Calculated properties

Calculations on tetragonal Cu2 Ga1 Sc3 [P4/mmm, No. 123] with r2SCAN yield a states at the Fermi level of 0.62 per eV per atom.
With r2SCAN, we obtain for Ca2Rh3Ga [R-3m] a states at the Fermi level of 0.41 per eV per atom.
With r2SCAN, we obtain for tetragonal Ni2 Pd1 Rh1 Si2 [P4mm, No. 99] a states at the Fermi level of 0.32 per eV per atom.
Calculations on tetragonal Pd6 Rh1 Ta1 [I4/mmm, No. 139] with r2SCAN yield a states at the Fermi level of 0.72 per eV per atom.